First-principles data

- Sb2Se2Te, sheet: PBE+D3(BJ) ionization potential (IP) 5.41 eV
- tungsten(IV) telluride, 2D sheet: TPSS ionization potential (IP) 4.75 eV
- cadmium dichloride, 2D sheet: HSE03 ionization potential (IP) 8.78 eV
- tungsten(IV) sulfide, 2D sheet, 180°-twisted bilayer with S in the hollow position: DFT (LDA) ionization potential (IP) 5.52 eV